Simulation summary

According to TASK on r²SCAN geometries, AlSb (F-43m) with Sn replacing 1.56% of the Al atoms (2.7×10²⁰ cm⁻³) (ordered doping with neutral centers, lattice parameters constrained to undoped r2SCAN+rVV10 values, excluding spin-orbit coupling) (remark: not checked against measurements) has a calculated average energy above E_v of the dopant-induced gap band in the minority-spin channel of 1.90 eV, a calculated minimum energy E_min of the impurity-derived minority-spin gap states (vs. VBM) of 1.65 eV, a calculated energy above E_v of the top of the minority-spin impurity band in the band gap of 1.98 eV, an electron filling of the in-gap impurity band (minority spin) of 7 %, an in-gap IB weight on Sn (minority spin, ↓) of 21 % and a proportion of the impurity-induced minority-spin gap states on the tin atom's nearest neighbours of 50 %.
According to TASK on r²SCAN+rVV10 geometries, 2H-MoTe2 (P63/mmc) with Sn on 4.17% of the Mo sites (5.4×10²⁰ cm⁻³) (bulk layered crystal, periodic array of neutral dopants, at the undoped r2SCAN+rVV10 lattice, no spin-orbit coupling) (remark: not checked against measurements; the valence band edge is ill-defined) has a calculated average energy above E_v of the dopant-induced gap band in the minority-spin channel of 0.43 eV, a calculated minimum energy E_min of the impurity-derived minority-spin gap states (vs. VBM) of -0.08 eV, a calculated energy above E_v of the top of the minority-spin impurity band in the band gap of 0.57 eV, an electron filling of the in-gap impurity band (minority spin) of 33 %, an in-gap IB weight on Sn (minority spin, ↓) of 2 % and a proportion of the impurity-induced minority-spin gap states on the tin atom's nearest neighbours of 5 %.